First-principles data

Formula  Symmetry  Case  Method  Remark  Result
Ti₂Ge(112̄0) surface  P6₃/mmc  13.4 Å thick layer  DFT-LDA  -  WF 4.4 eV
AgInBi(110) surface  F4̄3m  4.8 Å thick layer  DFT-LDA  doubtful  electronic density of states near the Fermi level (within about 0.2 eV) 0.570 states/eV per atom
TmCo2B2C  I4/mmm  (100) surface, 6.9 Å film  GGA-PBEsol  -  calculated band-gap energy 0.0 eV
MgSc₂Hf(101̄0) surface  R3̄m  4.6 Å thick layer  DFT-LDA  -  WF 3.0 eV
KCdFBr2  P21/m  -  r²SCAN  -  calculated band-gap energy 3.9 eV
Ag₄Hg₃Sn₂Se₉  P1  indium-on-mercury substitution (site 1 of 3), substituted fraction x = 1/6  r²SCAN  -  calculated ε(lowest unoccupied) − ε(highest occupied) 0.000 eV
Ba2Cu4GeSb3  P-4m2  -  r²SCAN  -  a 4.591 Å; lattice parameter c 10.76 Å
SnMoSe₃Te  P3m1  -  rVV10  -  electronic density of states near the Fermi level (within about 0.4 eV) 0.324 states/eV per atom